triclinic GeB₂ZrS₃O₃ [P1] was studied in PBE0-1/3, where its computed min. direct gap equals 4.575 eV, its VRH shear modulus G equals 20.70 GPa, its E_Hill equals 54.14 GPa, its isotropic Poisson ratio (VRH) equals 0.308, its longitudinal wave velocity of the polycrystalline aggregate equals 4.882 km s⁻¹ and its isotropic aggregate VS equals 2.572 km s⁻¹.
Within HSE06, rhombohedral Ge₃SnO₆ [R3̄] is found to have a computed min. direct gap of 2.838 eV.